Computed values

1. low-density amorphous structure of InGaZnO4 at 5.53 grams per cubic centimetre, Zn atom (bonded to 4 O; 3.38 Å from the defect) at an O vacancy holding two H (charge +2; as one H on metal and a hydroxyl; the missing O was bonded to 2 In and 1 Zn; nearest metals In at 2.1 Å, In at 2.1 Å, Zn at 2.6 Å, Zn at 3.6 Å and Zn at 3.6 Å): r²SCAN (remark: not checked against measurements; a learned potential made the glass; without the cell's charged background, about 0.2 eV higher per unit of positive charge; with the core hole its sign may differ) Zn 1s binding energy shift without final-state effects, relative to the Zn average in the defect-free film -0.27 eV, initial-state Zn 1s core-level shift (CLS) from the same atom's binding energy in the pristine structure 0.06 eV